Computed values

Within r2SCAN+rVV10 with HSE06 band edges, a missing Ba atom (VBa) in rock-salt BaS (Fm-3m) (remark: further charges may be stable) is found to have a ZPL (e⁻ capture at q = +2) of 2.06 eV, a lattice reorganization energy λ (e⁻ capture, initial q = +2) of 1.33 eV, an average phonon energy ⟨ħω⟩ for electron trapping at a defect of charge +2 of 20 meV, a lower bound on the electron–phonon coupling strength (Huang–Rhys S) for electron capture at defect charge +2 of 68.2, a classical ΔEb for nonradiative electron capture at charge +2 of 0.10 eV and an emission peak energy for radiative electron capture in charge state +2 of 0.72 eV. The (101) surface of HfAg (P4/nmm) (ending in Ag over Ag) was studied in r²SCAN, where its WF equals 3.99 eV. Within r²SCAN, As at infinite dilution in B2 PdIn (remark: it replaces In; with a chemical potential of -0.49 eV for the replaced atom) is found to have an impurity solution energy relative to its pure element of 0.51 eV. Within r²SCAN, spinel CdRh2O4 (110) (terminated by half a plane of Rh, with O beneath, from the bulk band edges) is found to have an EA of 4.04 eV. Interstitial N in Ca4GeN4 (P21/c) was studied in r2SCAN with HSE06 band edges, where its photoluminescence linewidth at 300 K for recombination of a valence-band hole with the defect in charge state 0 equals 0.55 eV. Within r2SCAN with HSE06 band edges, C replacing N (CN) in Mg4P6N12S (I-43m) (in the growth that favours it most) is found to have a defect formation energy at the valence band maximum (q = +3) of 1.77 eV, a defect formation energy at the valence band maximum (q = +1) of 1.51 eV, a defect formation energy at the valence band maximum (q = 0) of 2.39 eV and a defect formation energy at the valence band maximum (q = -1) of 5.07 eV. Within r2SCAN+U+rVV10, Mg2VCl6 (C2/m) is found to have a distance to the convex hull of 0.0 meV/atom and a calculated density of 2.62 g/cm³. A missing Si atom (VSi) in Tb3CuSiSe7 (P63) (in the growth that favours it most) was studied in r2SCAN with HSE06 band edges (remark: further charges may be stable), where its formation energy ΔEf with the Fermi level at the center of the bandgap equals 1.97 eV. PbZrO3 (100) (Amm2) (ZrO2-terminated, with PbO beneath, from the bulk band edges) was studied in HSE06, where its E_vac − E_VBM equals 5.18 eV. Ag3CuO2 (02-21) (R-3m) (O-terminated, with Ag3Cu beneath, from the bulk band edges) was studied in HSE06, where its EA equals 4.60 eV. TiW (011) (Pmmn) (TiW-terminated, with 2 W beneath and, on the other side, terminated by 2 Ti, with TiW beneath) was studied in r²SCAN, where its surface energy γ̄ (mean of top and bottom surfaces) equals 2.70 J/m² and its directionally averaged mean tensile surface stress f equals 2.6 N/m. ordered Hg0.25Zn0.75Te (Pmn21) was studied in r2SCAN+rVV10, where its average volume per atom equals 29.6 Å³ per atom. Within r2SCAN+rVV10 with HSE06 band edges, Re replacing Mo (ReMo) in ordered MoSe1.5S0.5 (P3m1) (site 1b at 1/3 2/3 0.49, in the growth that favours it most) (remark: further charges may be stable) is found to have a defect formation energy at the valence band maximum (q = +1) of -0.14 eV and a defect formation energy at the valence band maximum (q = -1) of 2.53 eV. Ca replacing La (CaLa) in La2MgPtO6 (P21/c) was studied in r2SCAN with HSE06 band edges (remark: further charges may be stable), where its ZPL (e⁻ capture at q = 0) equals 3.31 eV, its lattice reorganization energy λ (e⁻ capture, initial q = 0) equals 0.63 eV, its average phonon energy ⟨ħω⟩ for electron trapping at a defect of charge 0 equals 67 meV, its lower bound on the electron–phonon coupling strength (Huang–Rhys S) for electron capture at defect charge 0 equals 9.3, its classical ΔEb for nonradiative electron capture at charge 0 equals 2.88 eV and its emission peak energy for radiative electron capture in charge state 0 equals 2.69 eV. Ag2SbBS4 (010) (Pmn21) (terminated by 2 Ag, with 2 S beneath) was studied in r²SCAN, where its surface formation energy equals 0.25 J/m². Within r2SCAN+rVV10, Ta2Te2Se (C2/m) is found to have a monolayer total magnetic moment of 0.04 μB per formula unit, a layer thickness between outermost atomic planes of 4.37 Å, a centre-to-centre layer separation in the crystal of 6.99 Å and a minimum interlayer atom–atom distance of 3.76 Å. BaMg2O3 (001) (Immm) (Mg-terminated, with O beneath, from the bulk band edges) was studied in r²SCAN, where its EA equals 0.63 eV. Within r2SCAN with HSE06 band edges, a Li interstitial (Li_{i}) in WN2 (Fd-3m) is found to have a (0/+) defect level above the top of the valence band of 1.37 eV and a (0/+) defect level below the bottom of the conduction band of 0.00 eV. Within HSE06, the B–vacancy complex (BGa–VAs) in zinc-blende GaAs (F-43m) (remark: the host may rearrange around B_Ga–v_As(-1); B_Ga–v_As can rearrange into a lower defect) is found to have a μ_spin(q = -1) of 0 μB. V5B6 (131) (Cmmm) (B-terminated, with V2B2 beneath) was studied in r²SCAN, where its surface formation energy equals 3.21 J/m². A neutral Sb vacancy in In4SbAs3 (P-43m) (Sb-rich) was studied in r2SCAN+rVV10, where its unrelaxed defect formation energy equals 3.26 eV. cubic SrHfO3 (210) (Pm-3m) (SrO-terminated, with HfO2 beneath, from the bulk band edges) was studied in HSE06, where its EA equals -0.36 eV. A Se-on-W antisite defect (SeW) in WSeS (P-6m2) (site 1d at 1/3 2/3 0.5) was studied in DD-RSH-CAM, where its (0/+) defect level above the top of the valence band equals 0.26 eV, its (0/+) defect level below the bottom of the conduction band equals 0.99 eV, its (-/0) defect level above the top of the valence band equals 1.10 eV and its (-/0) defect level below the bottom of the conduction band equals 0.15 eV. Mg8Pd2Zn (010) (C2/m) (Mg8Pd2Zn-terminated, with Mg8Pd2Zn beneath) was studied in r²SCAN, where its isotropic surface stress f (tensile positive) equals 0.2 N/m.